Calculated properties

Nb on Al's site in L12 Al3Sc (Pm-3m) was studied in DFT (r2SCAN) (remark: not checked against measurements), where its lowest principal value of the elastic dipole (positive if it expands the crystal) equals 2.6 eV, its middle principal value of the elastic dipole (positive if it expands the crystal) equals 2.6 eV and its highest principal value of the elastic dipole (positive if it expands the crystal) equals 8.1 eV.
Within r²SCAN+rVV10, single Rh atom on suspended graphene with a one-ring pore (six C atoms removed) and O substituted at its 6 rim sites (remark: not checked against measurements) is found to have a barrier to pass through the sheet from where it lands of 1.55 eV.
Within RPBE//rev-vdW-DF2, the reaction 1.321 NbSi2(s) + NbF5(g) → 0.4643 Nb5Si3(s) + 5/4 SiF4(g) (remark: this method missed its lab check, putting depositions too far uphill) is found to have an electronic reaction energy of -1.56 eV, a reaction free energy with each gas at 1 bar (200 °C) of -1.54 eV, a reaction free energy with each gas at 1 bar (300 °C) of -1.54 eV and a reaction free energy with each gas at 1 bar (400 °C) of -1.54 eV.
The Mo vacancy at the energy maximum along the 1/2[11-1] slip on (112) in Mo (#229) was studied in PBEsol on r²SCAN geometries (remark: not checked against measurements; may be too low, as whole planes slid), where its segregation energy (on the site nearest the fault plane, negative if bound) equals -1.674 eV.
Within r²SCAN ΔSCF on r²SCAN+rVV10 geometries, a C atom (bonded to 3 H and C) of intact adsorbed EtOH on bare amorphous InGaZnO4 substrate (coverage = 0.86/nm2) (remark: not checked against measurements; one small patch, and a learned potential made the glass) is found to have a core-level C 1s binding-energy shift (relative to C bonded to 3 H and C in gaseous EtOH) of 0.11 eV, an initial-state part of the C 1s shift (relative to C bonded to 3 H and C in gaseous EtOH) of 1.32 eV and a final-state (screening) part of the C 1s shift (relative to C bonded to 3 H and C in gaseous EtOH) of -1.21 eV.
An N atom (in C9H24HfN3; bonded to 2 C and Hf; one of 3 alike) of the adsorbed product of the step O-H* + Hf(NEtMe)4 → O-Hf(NEtMe)3* + HNEtMe on Ge(100)-(2×1) slab with one OH at the same end of every dimer in a row and one H at the opposite end (coverage = 0.78/nm2) was studied in HSE06 ΔSCF on r²SCAN+rVV10 geometries (remark: not checked against measurements; the product may have lower forms), where its core-level N 1s binding-energy shift (relative to N bonded to 2 C and Hf in gaseous Hf(NEtMe)4) equals -0.51 eV.
Within B3LYP-D4/C-PCM with no outer waters, aqueous [Ta(C3H4O3)(OH)3(H2O)] (distorted octahedral, singlet, ligand bound by 1 alcohol O and 1 carboxyl O; ligand, in any protonation state: L-lactate) is found to have a O-H bond length of the most positive H of 0.972 Å, a zero-point energy of 356.3 kJ/mol and a coordination number of Ta of 6.
dissociation of adsorbed SiBr3N(CH3)2 into SiBr2N(CH3)2* and Br* on Si-terminated TaSi2(10-12) was studied in harmonic transition-state theory on r²SCAN+rVV10//rev-vdW-DF2 (remark: the same calculation in rev-vdW-DF2 missed its lab check on barriers), where its log10 of the forward rate constant in s⁻¹ (200 °C) equals 6.3, its log10 of the forward rate constant in s⁻¹ (300 °C) equals 7.4, its log10 of the forward rate constant in s⁻¹ (400 °C) equals 8.1, its log10 of the backward rate constant in s⁻¹ (300 °C, per site at unit coverages) equals -7.0 and its log10 of the reaction probability per collision from the gas (300 °C) equals -4.4.
Within harmonic transition-state theory on r²SCAN+rVV10//rev-vdW-DF2, the reaction H2* + Br* → HBr* + H* on N-terminated ε-TaN(10-11) (remark: the same calculation in rev-vdW-DF2 missed its lab check on barriers; the barrier may be too low, as DFT didn't follow the whole path; a reactant or product has no intact minimum) is found to have a log10 of the backward rate constant in s⁻¹ (300 °C, per site at unit coverages) of 2.4.
the reaction RuO(Me-amd)* → Ru(Me-amd)* + O* on Ru(0001) (Me-amd: N,N'-dimethylacetamidinate) was studied in rev-vdW-DF2 (remark: this method missed its lab check), where its activation barrier from the adsorbed reactant equals 0.54 eV.
amorphous WN with one W atom replaced by K (averaged over sites) was studied in RPBE on r²SCAN geometries (remark: not checked against measurements; a learned potential made the glass; only 2 sites gave a value; sites were chosen for an easy hop of the host's atom), where its binding energy to a neighbouring W vacancy (positive if they attract) equals 0.17 eV.
Within one-shot HSE06 on r²SCAN+rVV10 orbitals and geometries, an isolated HfO2(111) slab of 3 cation planes built from the cubic P-43m phase (unpassivated, symmetry enforced) (remark: not checked against measurements; keeps its phase only while its symmetry is held; the k-mesh can miss a band edge) is found to have an ionisation energy (face with the higher vacuum level) of 7.85 eV, an ionisation energy (face with the lower vacuum level) of 7.82 eV, an electron affinity (face with the higher vacuum level) of 1.96 eV, an electron affinity (face with the lower vacuum level) of 1.93 eV and a calculated band gap (counting any surface states) of 5.89 eV.
Within PBE0-D3(BJ)/SMD//B3LYP-D4, the aqueous cleavage of the B-O bond of [B(OH)F2-OSiH3]⁻ (a cluster model of borosilicate glass) by acid hydrolysis with H3O⁺ (3 extra explicit H2O, [etchant] = 1 M, direct, adduct-free alternative to the lowest pathway found) (remark: this method missed its lab check) is found to have a Gibbs energy barrier at 25 °C (largest rise from the reactants or any minimum reached first) of 70.3 kJ/mol.
the gas-phase reaction Ru(C6H6)(chd) → Ru(C6H6) + chd (chd: 1,3-cyclohexadiene) was studied in PBE0-D3(BJ) (remark: not checked against measurements), where its reaction enthalpy at 298 K equals 341.3 kJ/mol and its reaction entropy at 298 K and 1 bar equals 197 J/(mol K).
Within DFT (r2SCAN), slip by 1/2[1-10] on the (110) plane in TaC (#225) (2% biaxial tensile strain in the plane) is found to have a slip vector length of 3.218 Å.
The reaction O-H* + RuCpEt(CO)2 → O-RuEt(CO)2* + CpH (RuCpEt(CO)2 = dicarbonyl(cyclopentadienyl)(ethyl)ruthenium) on hydroxylated m-ZrO2(-111) slab carrying 4.5 bridging OH per nm² (A = 1.33 nm² per cell) was studied in ωB97M-V//r²SCAN+rVV10 (remark: not checked against measurements), where its reaction energy (from the separated reactants to the adsorbed products) equals 0.56 eV, its reaction energy (from the separated reactants to the separated products) equals 1.60 eV, its reaction energy (from the separated reactants to the separated products, with the surface annealed) equals 0.88 eV and its desorption energy of the gaseous product equals 1.05 eV.